Crystal, Symmetry, Case, Theory, Remark, Result
As2 Cr2 Sr1, "I4/mmm, no. 139", "neutral Cr self-interstitial, 25-atom host supercell", DFT (PBEsol), not the ground state; doubtful, DOS near E_F (about ±0.4 eV) 0.828 states/eV per atom; spin polarization P close to the Fermi level 9.36 %; total spin magnetic moment of the cell 14.14 μ_B; highest spin moment of any atom 1.890 μ_B
Se2 Te4 Zr3, "P-3m1, no. 164", -, vdW-DF2, -, DOS near E_F (about ±0.4 eV) 0.308 states/eV per atom
Au1 Ba2 Si1, "R3m, no. 160", -, HSEsol, -, DOS near E_F (about ±0.4 eV) 0.533 states/eV per atom
ordered Si3.5Ge1.5C2, "P1, no. 1", -, DFT (PBEsol), -, DOS near E_F (about ±0.4 eV) 0.150 states/eV per atom
Ti2W3N5, P-6m2, "neutral W vacancy (site 1 of 2), 40-atom cell", DFT (PBEsol), -, DOS near E_F (about ±0.4 eV) 0.383 states/eV per atom
Cu4 Ni7 Pd1 Sn4, "Pmmm, no. 47", -, MS1, -, DOS near E_F (about ±0.4 eV) 0.558 states/eV per atom
Ir3Ni4, I4/mmm, "Rh substituting for Ir (next to 8 Ir and 4 Ni), 1 in 15", DFT (PBEsol), -, DOS near E_F (about ±0.4 eV) 1.555 states/eV per atom
Bi2 Rh1 Y1, "C2/m, no. 12", "Ag dopant on a Rh site, substituted fraction x = 1/8", DFT (PBEsol), -, DOS near E_F (about ±0.4 eV) 0.648 states/eV per atom